PBEsol gives Ba6InGaO10 [I-42m] (+1.5% biaxial strain in the (001) plane) a min. optical phonon freq. at Γ (imag. as negative) of -64.66 1/cm.

MACE-MPA-0 (machine-learned potential) predicts that ZrPd2Zn3 [P4mm] (in the TiPd2Zn3 lattice) has a min. optical phonon freq. at Γ (imag. as negative) of 83.60 1/cm.

r2SCAN gives rubidium hexafluorobromate [R-3m] (-1.5% (10-10) biaxial strain) a min. optical phonon freq. at Γ (imag. as negative) of -42.13 1/cm.

r2SCAN predicts that ordered Sn0.125Ge0.75Si0.125 [P3m1] (at a pressure of 1.5 GPa) has a min. optical phonon freq. at Γ (imag. as negative) of 44.86 1/cm.

Stillinger-Weber (force field) gives Hg4Se3S [Amm2] (-3% uniaxial strain along [010]) a min. optical phonon freq. at Γ (imag. as negative) of 16.07 1/cm.

PBEsol predicts that ZrIr2Pd [P4/mmm] (in the ZrIr2Ni lattice) has a min. optical phonon freq. at Γ (imag. as negative) of 149.2 1/cm, a ρab (phonon-limited, 300 K) of 7.391 μΩ·cm, a phonon resistivity ρph parallel to c at T = 300 K of 8.820 μΩ·cm, an electron-phonon interaction constant lambda of 0.243 and an electron mean free path at 300 K of 13.37 nm.

PBEsol gives Rb2AgRhH6 [P-3m1] (-4.5% (0001) biaxial strain) a min. optical phonon freq. at Γ (imag. as negative) of 40.50 1/cm, an average electronic part of the relative permittivity of 3.996, a long-wavelength refractive index n∞ averaged over polarisation directions of 1.999 and a Δn (ne − no) of 0.482.

PBEsol predicts that Au2PtIn [I4/mmm] has a min. optical phonon freq. at Γ (imag. as negative) of 55.39 1/cm, a ρab (phonon-limited, 300 K) of 11.69 μΩ·cm, a phonon resistivity ρph parallel to c at T = 300 K of 12.06 μΩ·cm, an electron-phonon interaction constant lambda of 0.486 and an electron mean free path at 300 K of 8.714 nm.

HISS+SOC predicts that CuPd2Sn [Fm-3m] has a min. optical phonon freq. at Γ (imag. as negative) of 128.9 1/cm.

HSE06 predicts that CuGa3P2Te2 [P-4m2] has a min. optical phonon freq. at Γ (imag. as negative) of 50.31 1/cm.

r2SCAN predicts that Zn6TiO8 [Fm-3m] (uniaxial strain ε = +1.5% along [111]) has a min. optical phonon freq. at Γ (imag. as negative) of 54.01 1/cm, an average electronic part of the relative permittivity of 4.718, a long-wavelength refractive index n∞ averaged over polarisation directions of 2.172 and a Δn (ne − no) of 0.015.

LDA gives Al2Se5 [C2/m] a min. optical phonon freq. at Γ (imag. as negative) of 53.69 1/cm.

rev-vdW-DF2 gives Cs2PtCl2Br2 [Pmm2] a min. optical phonon freq. at Γ (imag. as negative) of 52.24 1/cm.

PBEsol gives In2Al2N3As [Pm] (-1% (001) biaxial strain) a min. optical phonon freq. at Γ (imag. as negative) of 55.84 1/cm.

r2SCAN predicts that Pt3Rh [Pm-3m] (at a pressure of 2 GPa) has a min. optical phonon freq. at Γ (imag. as negative) of 128.5 1/cm.

PET-MAD-S 1.6 (machine-learned potential) predicts that ordered CaSe0.75Te0.25 [I4/mmm] has a min. optical phonon freq. at Γ (imag. as negative) of 71.77 1/cm.

r2SCAN gives Mn7Al2 [P-3m1] (remark: doubtful) a min. optical phonon freq. at Γ (imag. as negative) of -205.3 1/cm.

r2SCAN gives AgCuCdPbSe4 [I-4] (remark: metallic, and in good metals electrons carry most of the heat; the lattice part leaves out scattering by electrons, so may be too high) a min. optical phonon freq. at Γ (imag. as negative) of 35.50 1/cm, a κl,avg (300 K) of 1.896 W/(m K), a lattice contribution to the thermal conductivity normal to the c axis at 300 K of 1.994 W/(m K), a phonon thermal conductivity along the c-axis at 300 K of 1.701 W/(m K) and an average κL at 300 K (isotopically pure) of 1.903 W/(m K).

r2SCAN predicts that Ga3VO7 [R3m] has a min. optical phonon freq. at Γ (imag. as negative) of 36.96 1/cm, an average electronic part of the relative permittivity of 3.880, a long-wavelength refractive index n∞ averaged over polarisation directions of 1.970 and a Δn (ne − no) of -0.002.

PBEsol predicts that Lu4Au3Li [P4/mmm] has a min. optical phonon freq. at Γ (imag. as negative) of 38.05 1/cm.

PBEsol predicts that ordered Ta4Al0.5Ga0.5Ge [P422] (-2.4% (001) biaxial strain) has a min. optical phonon freq. at Γ (imag. as negative) of 90.35 1/cm.

rev-vdW-DF2 predicts that GaAlO3 [R3m] (at a pressure of 0.5 GPa) has a min. optical phonon freq. at Γ (imag. as negative) of 116.4 1/cm, a κl,avg (300 K) of 5.717 W/(m K), a lattice contribution to the thermal conductivity normal to the c axis at 300 K of 6.840 W/(m K), a phonon thermal conductivity along the c-axis at 300 K of 3.470 W/(m K) and an average κL at 300 K (isotopically pure) of 5.731 W/(m K).

PBEsol predicts that ScSbO4 [Cmmm] has a min. optical phonon freq. at Γ (imag. as negative) of 112.4 1/cm, an average electronic part of the relative permittivity of 4.556, a κl,avg (300 K) of 30.55 W/(m K), an average κL at 300 K (isotopically pure) of 30.70 W/(m K) and a long-wavelength refractive index n∞ averaged over polarisation directions of 2.135.

r2SCAN predicts that In4N2AsSb [Pmm2] has a min. optical phonon freq. at Γ (imag. as negative) of 46.09 1/cm.